{"compound": "(2×1)-reconstructed Si(100) surface with one Si–OH and one Si–H per dimer, all Si–OH on the same side of the row", "system": "Cl atom (bonded to Hf; one of 4 alike) of intact adsorbed HfCl4, coverage 0.85 per nm²", "method": "PBEsol ΔSCF on r²SCAN+rVV10 geometries", "remark": "its lab check passed, but had no case like this", "Cl 2p3/2 binding energy (referenced to the vacuum level of the adsorbate-free surface, calibrated to one measured line) [eV]": 202.98}
{"compound": "clean Ir(111) surface", "system": "Cl atom (bonded to Ta, and to Ir of the surface; one of 4 alike) of intact adsorbed TaCl5, coverage 0.98 per nm²", "method": "RPBE ΔSCF on r²SCAN+rVV10 geometries", "remark": "its lab check passed, but had no case like this", "Cl 2p3/2 core-level binding energy relative to EF (calibrated against one experimental peak) [eV]": 198.31}